## SnO$_{2}$ (P42/mnm) with a substitutional molybdenum concentration of 1.1×10²¹ cm⁻³ (4.17% of the tin positions), neutral dopants on a regular lattice, r2SCAN cell of the dopant-free crystal, SOC off
r²SCAN results
remark: not checked against measurements; dopant states pin the Fermi level, so the carrier count is an estimate
mean energy of the second-lowest majority-spin Mo d level in the conduction band (above the valence band edge): 2.86 eV
bottom of the second-lowest majority-spin Mo d level in the conduction band (above the valence band edge): 2.85 eV
top of the second-lowest majority-spin Mo d level in the conduction band (above the valence band edge): 2.88 eV
filling of the second-lowest majority-spin Mo d level in the conduction band: 0.0 %
share on Mo of the second-lowest majority-spin Mo d level in the conduction band: 77 %